DFT results

Within PBE0, CoCuAg₂O₄ (P2/m) is found to have an enthalpy of formation of -0.6 eV per atom.